First-principles data

Within binary-encounter-Bethe (BEB) theory on Hartree-Fock orbitals with an ωB97M-V threshold, gaseous WF2Cl3 (name: trichlorodifluorotungsten) (remark: not checked against measurements; Hartree-Fock's electronic state may differ from DFT's) is found to have an electron-impact ionization rate coefficient (Maxwellian electrons, kT = 2 eV) of 1.7e-16 m³/s, an electron-impact ionization rate coefficient (Maxwellian electrons, kT = 3 eV) of 1.7e-15 m³/s, an electron-impact ionization rate coefficient (Maxwellian electrons, kT = 5 eV) of 1.4e-14 m³/s and an electron-impact ionization rate coefficient (Maxwellian electrons, kT = 10 eV) of 8.3e-14 m³/s.
gaseous Mo(EtCp)(CO) (name: carbonyl(ethylcyclopentadienyl)molybdenum) was studied in binary-encounter-Bethe (BEB) theory on Hartree-Fock orbitals with an ωB97M-V threshold (remark: not checked against measurements; Hartree-Fock's electronic state may differ from DFT's), where its electron-impact ionization rate coefficient (Maxwellian electrons, kT = 2 eV) equals 1.8e-15 m³/s, its electron-impact ionization rate coefficient (Maxwellian electrons, kT = 3 eV) equals 9e-15 m³/s, its electron-impact ionization rate coefficient (Maxwellian electrons, kT = 5 eV) equals 4.2e-14 m³/s and its electron-impact ionization rate coefficient (Maxwellian electrons, kT = 10 eV) equals 1.8e-13 m³/s.
Within binary-encounter-Bethe (BEB) theory on Hartree-Fock orbitals with an ωB97M-V threshold, gaseous Fe(allyl)2 (name: bis(allyl)iron) (remark: not checked against measurements; Hartree-Fock's electronic state may differ from DFT's) is found to have an electron-impact ionization rate coefficient (Maxwellian electrons, kT = 2 eV) of 8.9e-16 m³/s, an electron-impact ionization rate coefficient (Maxwellian electrons, kT = 3 eV) of 5.1e-15 m³/s, an electron-impact ionization rate coefficient (Maxwellian electrons, kT = 5 eV) of 2.7e-14 m³/s and an electron-impact ionization rate coefficient (Maxwellian electrons, kT = 10 eV) of 1.2e-13 m³/s.
gaseous AsH2Me (name: methylarsine) was studied in binary-encounter-Bethe (BEB) theory on Hartree-Fock orbitals with an ωB97M-V threshold (remark: not checked against measurements), where its electron-impact ionization rate coefficient (Maxwellian electrons, kT = 2 eV) equals 2.7e-16 m³/s, its electron-impact ionization rate coefficient (Maxwellian electrons, kT = 3 eV) equals 2e-15 m³/s, its electron-impact ionization rate coefficient (Maxwellian electrons, kT = 5 eV) equals 1.2e-14 m³/s and its electron-impact ionization rate coefficient (Maxwellian electrons, kT = 10 eV) equals 6e-14 m³/s.
Within binary-encounter-Bethe (BEB) theory on Hartree-Fock orbitals with an ωB97M-V threshold, gaseous RhOBr (name: bromooxorhodium) (remark: not checked against measurements; its ionization threshold is unsure; Hartree-Fock's electronic state may differ from DFT's) is found to have an electron-impact ionization rate coefficient (Maxwellian electrons, kT = 2 eV) of 2.9e-16 m³/s, an electron-impact ionization rate coefficient (Maxwellian electrons, kT = 3 eV) of 2.3e-15 m³/s, an electron-impact ionization rate coefficient (Maxwellian electrons, kT = 5 eV) of 1.5e-14 m³/s and an electron-impact ionization rate coefficient (Maxwellian electrons, kT = 10 eV) of 7.2e-14 m³/s.
Within binary-encounter-Bethe (BEB) theory on Hartree-Fock orbitals with an ωB97M-V threshold, gaseous Hf(NH2)4 (name: tetraamidohafnium) (remark: not checked against measurements; Hartree-Fock's electronic state may differ from DFT's) is found to have an electron-impact ionization rate coefficient (Maxwellian electrons, kT = 2 eV) of 5.7e-16 m³/s, an electron-impact ionization rate coefficient (Maxwellian electrons, kT = 3 eV) of 4e-15 m³/s, an electron-impact ionization rate coefficient (Maxwellian electrons, kT = 5 eV) of 2.3e-14 m³/s and an electron-impact ionization rate coefficient (Maxwellian electrons, kT = 10 eV) of 1.1e-13 m³/s.
gaseous SnF4(C2H4) (name: (ethylene)tetrafluorotin) was studied in binary-encounter-Bethe (BEB) theory on Hartree-Fock orbitals with an ωB97M-V threshold (remark: not checked against measurements), where its electron-impact ionization rate coefficient (Maxwellian electrons, kT = 2 eV) equals 4.7e-17 m³/s, its electron-impact ionization rate coefficient (Maxwellian electrons, kT = 3 eV) equals 6e-16 m³/s, its electron-impact ionization rate coefficient (Maxwellian electrons, kT = 5 eV) equals 6.2e-15 m³/s and its electron-impact ionization rate coefficient (Maxwellian electrons, kT = 10 eV) equals 4.7e-14 m³/s.
gaseous HfOBr (name: bromooxohafnium) was studied in binary-encounter-Bethe (BEB) theory on Hartree-Fock orbitals with an ωB97M-V threshold (remark: not checked against measurements; Hartree-Fock's electronic state may differ from DFT's), where its electron-impact ionization rate coefficient (Maxwellian electrons, kT = 2 eV) equals 5.7e-16 m³/s, its electron-impact ionization rate coefficient (Maxwellian electrons, kT = 3 eV) equals 3.5e-15 m³/s, its electron-impact ionization rate coefficient (Maxwellian electrons, kT = 5 eV) equals 1.8e-14 m³/s and its electron-impact ionization rate coefficient (Maxwellian electrons, kT = 10 eV) equals 8.1e-14 m³/s.
gaseous IrO3 (name: iridium trioxide) was studied in binary-encounter-Bethe (BEB) theory on Hartree-Fock orbitals with an ωB97M-V threshold (remark: not checked against measurements; its ionization threshold is unsure; Hartree-Fock's electronic state may differ from DFT's), where its electron-impact ionization rate coefficient (Maxwellian electrons, kT = 2 eV) equals 6.2e-17 m³/s, its electron-impact ionization rate coefficient (Maxwellian electrons, kT = 3 eV) equals 7e-16 m³/s, its electron-impact ionization rate coefficient (Maxwellian electrons, kT = 5 eV) equals 6e-15 m³/s and its electron-impact ionization rate coefficient (Maxwellian electrons, kT = 10 eV) equals 4e-14 m³/s.
gaseous AlH2(nPr) (name: dihydrido(propyl)aluminium) was studied in binary-encounter-Bethe (BEB) theory on Hartree-Fock orbitals with an ωB97M-V threshold (remark: not checked against measurements), where its electron-impact ionization rate coefficient (Maxwellian electrons, kT = 2 eV) equals 2.9e-16 m³/s, its electron-impact ionization rate coefficient (Maxwellian electrons, kT = 3 eV) equals 2.5e-15 m³/s, its electron-impact ionization rate coefficient (Maxwellian electrons, kT = 5 eV) equals 1.7e-14 m³/s and its electron-impact ionization rate coefficient (Maxwellian electrons, kT = 10 eV) equals 8.7e-14 m³/s.
Within binary-encounter-Bethe (BEB) theory on Hartree-Fock orbitals with an ωB97M-V threshold, gaseous CF2 (name: difluorocarbene) (remark: not checked against measurements) is found to have an electron-impact ionization rate coefficient (Maxwellian electrons, kT = 2 eV) of 2e-17 m³/s, an electron-impact ionization rate coefficient (Maxwellian electrons, kT = 3 eV) of 2.2e-16 m³/s, an electron-impact ionization rate coefficient (Maxwellian electrons, kT = 5 eV) of 2e-15 m³/s and an electron-impact ionization rate coefficient (Maxwellian electrons, kT = 10 eV) of 1.4e-14 m³/s.
gaseous HfF4(C2H4) (name: (ethylene)tetrafluorohafnium) was studied in binary-encounter-Bethe (BEB) theory on Hartree-Fock orbitals with an ωB97M-V threshold (remark: not checked against measurements; Hartree-Fock's electronic state may differ from DFT's), where its electron-impact ionization rate coefficient (Maxwellian electrons, kT = 2 eV) equals 5.3e-17 m³/s, its electron-impact ionization rate coefficient (Maxwellian electrons, kT = 3 eV) equals 6.6e-16 m³/s, its electron-impact ionization rate coefficient (Maxwellian electrons, kT = 5 eV) equals 6.6e-15 m³/s and its electron-impact ionization rate coefficient (Maxwellian electrons, kT = 10 eV) equals 4.9e-14 m³/s.
Within binary-encounter-Bethe (BEB) theory on Hartree-Fock orbitals with an ωB97M-V threshold, gaseous SnF3Br (name: bromotrifluorotin) (remark: not checked against measurements) is found to have an electron-impact ionization rate coefficient (Maxwellian electrons, kT = 2 eV) of 8e-17 m³/s, an electron-impact ionization rate coefficient (Maxwellian electrons, kT = 3 eV) of 8.9e-16 m³/s, an electron-impact ionization rate coefficient (Maxwellian electrons, kT = 5 eV) of 7.5e-15 m³/s and an electron-impact ionization rate coefficient (Maxwellian electrons, kT = 10 eV) of 4.8e-14 m³/s.
gaseous ZnEt(iBu) (name: ethyl(isobutyl)zinc) was studied in binary-encounter-Bethe (BEB) theory on Hartree-Fock orbitals with an ωB97M-V threshold (remark: not checked against measurements), where its electron-impact ionization rate coefficient (Maxwellian electrons, kT = 2 eV) equals 4.8e-16 m³/s, its electron-impact ionization rate coefficient (Maxwellian electrons, kT = 3 eV) equals 3.7e-15 m³/s, its electron-impact ionization rate coefficient (Maxwellian electrons, kT = 5 eV) equals 2.4e-14 m³/s and its electron-impact ionization rate coefficient (Maxwellian electrons, kT = 10 eV) equals 1.3e-13 m³/s.
Within binary-encounter-Bethe (BEB) theory on Hartree-Fock orbitals with an ωB97M-V threshold, gaseous SiMeCl (name: chloro(methyl)silicon) (remark: not checked against measurements) is found to have an electron-impact ionization rate coefficient (Maxwellian electrons, kT = 2 eV) of 3.8e-16 m³/s, an electron-impact ionization rate coefficient (Maxwellian electrons, kT = 3 eV) of 2.7e-15 m³/s, an electron-impact ionization rate coefficient (Maxwellian electrons, kT = 5 eV) of 1.6e-14 m³/s and an electron-impact ionization rate coefficient (Maxwellian electrons, kT = 10 eV) of 7.4e-14 m³/s.
Within binary-encounter-Bethe (BEB) theory on Hartree-Fock orbitals with an ωB97M-V threshold, gaseous Hf(NCO)3 (name: tris(isocyanato)hafnium) (remark: not checked against measurements; Hartree-Fock's electronic state may differ from DFT's) is found to have an electron-impact ionization rate coefficient (Maxwellian electrons, kT = 2 eV) of 4.4e-16 m³/s, an electron-impact ionization rate coefficient (Maxwellian electrons, kT = 3 eV) of 2.8e-15 m³/s, an electron-impact ionization rate coefficient (Maxwellian electrons, kT = 5 eV) of 1.7e-14 m³/s and an electron-impact ionization rate coefficient (Maxwellian electrons, kT = 10 eV) of 9.1e-14 m³/s.
Within binary-encounter-Bethe (BEB) theory on Hartree-Fock orbitals with an ωB97M-V threshold, gaseous AsMe2(SMe) (name: (methanethiolato)dimethylarsine) (remark: not checked against measurements) is found to have an electron-impact ionization rate coefficient (Maxwellian electrons, kT = 2 eV) of 7.6e-16 m³/s, an electron-impact ionization rate coefficient (Maxwellian electrons, kT = 3 eV) of 5e-15 m³/s, an electron-impact ionization rate coefficient (Maxwellian electrons, kT = 5 eV) of 2.8e-14 m³/s and an electron-impact ionization rate coefficient (Maxwellian electrons, kT = 10 eV) of 1.3e-13 m³/s.
Within binary-encounter-Bethe (BEB) theory on Hartree-Fock orbitals with an ωB97M-V threshold, gaseous Te(tBu) (name: (tert-butyl)tellurium) (remark: not checked against measurements) is found to have an electron-impact ionization rate coefficient (Maxwellian electrons, kT = 2 eV) of 9.2e-16 m³/s, an electron-impact ionization rate coefficient (Maxwellian electrons, kT = 3 eV) of 5.5e-15 m³/s, an electron-impact ionization rate coefficient (Maxwellian electrons, kT = 5 eV) of 2.9e-14 m³/s and an electron-impact ionization rate coefficient (Maxwellian electrons, kT = 10 eV) of 1.3e-13 m³/s.
gaseous AlCl2(NMe2) (name: dichloro(dimethylamido)aluminium) was studied in binary-encounter-Bethe (BEB) theory on Hartree-Fock orbitals with an ωB97M-V threshold (remark: not checked against measurements), where its electron-impact ionization rate coefficient (Maxwellian electrons, kT = 2 eV) equals 3.5e-16 m³/s, its electron-impact ionization rate coefficient (Maxwellian electrons, kT = 3 eV) equals 2.9e-15 m³/s, its electron-impact ionization rate coefficient (Maxwellian electrons, kT = 5 eV) equals 2e-14 m³/s and its electron-impact ionization rate coefficient (Maxwellian electrons, kT = 10 eV) equals 1.1e-13 m³/s.
Within binary-encounter-Bethe (BEB) theory on Hartree-Fock orbitals with an ωB97M-V threshold, gaseous tBuOH (name: tert-butanol) (remark: not checked against measurements) is found to have an electron-impact ionization rate coefficient (Maxwellian electrons, kT = 2 eV) of 1.4e-16 m³/s, an electron-impact ionization rate coefficient (Maxwellian electrons, kT = 3 eV) of 1.5e-15 m³/s, an electron-impact ionization rate coefficient (Maxwellian electrons, kT = 5 eV) of 1.2e-14 m³/s and an electron-impact ionization rate coefficient (Maxwellian electrons, kT = 10 eV) of 7.2e-14 m³/s.
Within binary-encounter-Bethe (BEB) theory on Hartree-Fock orbitals with an ωB97M-V threshold, gaseous TiCl3(NH2) (name: amidotrichlorotitanium) (remark: not checked against measurements; Hartree-Fock's electronic state may differ from DFT's) is found to have an electron-impact ionization rate coefficient (Maxwellian electrons, kT = 2 eV) of 2e-16 m³/s, an electron-impact ionization rate coefficient (Maxwellian electrons, kT = 3 eV) of 2.1e-15 m³/s, an electron-impact ionization rate coefficient (Maxwellian electrons, kT = 5 eV) of 1.6e-14 m³/s and an electron-impact ionization rate coefficient (Maxwellian electrons, kT = 10 eV) of 9.4e-14 m³/s.
Within binary-encounter-Bethe (BEB) theory on Hartree-Fock orbitals with an ωB97M-V threshold, gaseous Ru(PhEt)(dmbd) (name: (2,3-dimethylbutadiene)(ethylbenzene)ruthenium) (remark: not checked against measurements; Hartree-Fock's electronic state may differ from DFT's) is found to have an electron-impact ionization rate coefficient (Maxwellian electrons, kT = 2 eV) of 2e-15 m³/s, an electron-impact ionization rate coefficient (Maxwellian electrons, kT = 3 eV) of 1.1e-14 m³/s, an electron-impact ionization rate coefficient (Maxwellian electrons, kT = 5 eV) of 5.9e-14 m³/s and an electron-impact ionization rate coefficient (Maxwellian electrons, kT = 10 eV) of 2.8e-13 m³/s.
gaseous Al(EtCp)Me (name: (ethylcyclopentadienyl)(methyl)aluminium) was studied in binary-encounter-Bethe (BEB) theory on Hartree-Fock orbitals with an ωB97M-V threshold (remark: not checked against measurements), where its electron-impact ionization rate coefficient (Maxwellian electrons, kT = 2 eV) equals 2e-15 m³/s, its electron-impact ionization rate coefficient (Maxwellian electrons, kT = 3 eV) equals 9.1e-15 m³/s, its electron-impact ionization rate coefficient (Maxwellian electrons, kT = 5 eV) equals 4.1e-14 m³/s and its electron-impact ionization rate coefficient (Maxwellian electrons, kT = 10 eV) equals 1.8e-13 m³/s.
gaseous Ga(allyl)3 (name: tris(allyl)gallium) was studied in binary-encounter-Bethe (BEB) theory on Hartree-Fock orbitals with an ωB97M-V threshold (remark: not checked against measurements), where its electron-impact ionization rate coefficient (Maxwellian electrons, kT = 2 eV) equals 9.5e-16 m³/s, its electron-impact ionization rate coefficient (Maxwellian electrons, kT = 3 eV) equals 6.3e-15 m³/s, its electron-impact ionization rate coefficient (Maxwellian electrons, kT = 5 eV) equals 3.6e-14 m³/s and its electron-impact ionization rate coefficient (Maxwellian electrons, kT = 10 eV) equals 1.8e-13 m³/s.
Within binary-encounter-Bethe (BEB) theory on Hartree-Fock orbitals with an ωB97M-V threshold, gaseous SeH(SiH3) (name: hydrido(silyl)selenium) (remark: not checked against measurements) is found to have an electron-impact ionization rate coefficient (Maxwellian electrons, kT = 2 eV) of 3.5e-16 m³/s, an electron-impact ionization rate coefficient (Maxwellian electrons, kT = 3 eV) of 2.6e-15 m³/s, an electron-impact ionization rate coefficient (Maxwellian electrons, kT = 5 eV) of 1.6e-14 m³/s and an electron-impact ionization rate coefficient (Maxwellian electrons, kT = 10 eV) of 7.4e-14 m³/s.
gaseous Zn(OAc) (name: (acetato)zinc) was studied in binary-encounter-Bethe (BEB) theory on Hartree-Fock orbitals with an ωB97M-V threshold (remark: not checked against measurements), where its electron-impact ionization rate coefficient (Maxwellian electrons, kT = 2 eV) equals 3e-16 m³/s, its electron-impact ionization rate coefficient (Maxwellian electrons, kT = 3 eV) equals 1.9e-15 m³/s, its electron-impact ionization rate coefficient (Maxwellian electrons, kT = 5 eV) equals 1.1e-14 m³/s and its electron-impact ionization rate coefficient (Maxwellian electrons, kT = 10 eV) equals 5.9e-14 m³/s.
gaseous ZrCl4(NCMe) (name: (acetonitrile)tetrachlorozirconium) was studied in binary-encounter-Bethe (BEB) theory on Hartree-Fock orbitals with an ωB97M-V threshold (remark: not checked against measurements; Hartree-Fock's electronic state may differ from DFT's), where its electron-impact ionization rate coefficient (Maxwellian electrons, kT = 2 eV) equals 3.6e-16 m³/s, its electron-impact ionization rate coefficient (Maxwellian electrons, kT = 3 eV) equals 3.6e-15 m³/s, its electron-impact ionization rate coefficient (Maxwellian electrons, kT = 5 eV) equals 2.7e-14 m³/s and its electron-impact ionization rate coefficient (Maxwellian electrons, kT = 10 eV) equals 1.5e-13 m³/s.
gaseous FeO2 (name: iron dioxide) was studied in binary-encounter-Bethe (BEB) theory on Hartree-Fock orbitals with an ωB97M-V threshold (remark: not checked against measurements; its ionization threshold is unsure; Hartree-Fock's electronic state may differ from DFT's; a ground state's spin is unsure), where its electron-impact ionization rate coefficient (Maxwellian electrons, kT = 2 eV) equals 8.4e-17 m³/s, its electron-impact ionization rate coefficient (Maxwellian electrons, kT = 3 eV) equals 8e-16 m³/s, its electron-impact ionization rate coefficient (Maxwellian electrons, kT = 5 eV) equals 5.8e-15 m³/s and its electron-impact ionization rate coefficient (Maxwellian electrons, kT = 10 eV) equals 3.3e-14 m³/s.
gaseous SiF3(SMe) (name: trifluoro(methanethiolato)silane) was studied in binary-encounter-Bethe (BEB) theory on Hartree-Fock orbitals with an ωB97M-V threshold (remark: not checked against measurements), where its electron-impact ionization rate coefficient (Maxwellian electrons, kT = 2 eV) equals 1.5e-16 m³/s, its electron-impact ionization rate coefficient (Maxwellian electrons, kT = 3 eV) equals 1.3e-15 m³/s, its electron-impact ionization rate coefficient (Maxwellian electrons, kT = 5 eV) equals 9.7e-15 m³/s and its electron-impact ionization rate coefficient (Maxwellian electrons, kT = 10 eV) equals 5.8e-14 m³/s.
gaseous Sb(OH) (name: hydroxoantimony) was studied in binary-encounter-Bethe (BEB) theory on Hartree-Fock orbitals with an ωB97M-V threshold (remark: not checked against measurements), where its electron-impact ionization rate coefficient (Maxwellian electrons, kT = 2 eV) equals 5.4e-16 m³/s, its electron-impact ionization rate coefficient (Maxwellian electrons, kT = 3 eV) equals 3e-15 m³/s, its electron-impact ionization rate coefficient (Maxwellian electrons, kT = 5 eV) equals 1.4e-14 m³/s and its electron-impact ionization rate coefficient (Maxwellian electrons, kT = 10 eV) equals 5.7e-14 m³/s.
gaseous MgCl(NMe2) (name: chloro(dimethylamido)magnesium) was studied in binary-encounter-Bethe (BEB) theory on Hartree-Fock orbitals with an ωB97M-V threshold (remark: not checked against measurements), where its electron-impact ionization rate coefficient (Maxwellian electrons, kT = 2 eV) equals 5.9e-16 m³/s, its electron-impact ionization rate coefficient (Maxwellian electrons, kT = 3 eV) equals 3.8e-15 m³/s, its electron-impact ionization rate coefficient (Maxwellian electrons, kT = 5 eV) equals 2.1e-14 m³/s and its electron-impact ionization rate coefficient (Maxwellian electrons, kT = 10 eV) equals 1e-13 m³/s.
gaseous SiCl2(CO) (name: carbonyldichlorosilicon) was studied in binary-encounter-Bethe (BEB) theory on Hartree-Fock orbitals with an ωB97M-V threshold (remark: not checked against measurements), where its electron-impact ionization rate coefficient (Maxwellian electrons, kT = 2 eV) equals 2.9e-16 m³/s, its electron-impact ionization rate coefficient (Maxwellian electrons, kT = 3 eV) equals 2.4e-15 m³/s, its electron-impact ionization rate coefficient (Maxwellian electrons, kT = 5 eV) equals 1.6e-14 m³/s and its electron-impact ionization rate coefficient (Maxwellian electrons, kT = 10 eV) equals 8.2e-14 m³/s.